Calculated properties

With GGA-PBEsol, we obtain for rhombohedral Au2GeSb (space group R-3m, No. 166) a bulk modulus of 101 GPa.
With PET-MAD-S 1.6+D3(BJ) (machine-learned potential), we obtain for AlRhF6 (space group R-3) a bulk modulus of 57 GPa.
With PET-OMat-S (machine-learned potential), we obtain for tetragonal YAg4Zn2 (space group I4/mmm, No. 139) a bulk modulus of 84 GPa.
Calculations on orthorhombic FeNiPd7 (space group Fmm2, No. 42) with EAM (force field) yield a bulk modulus of 190 GPa.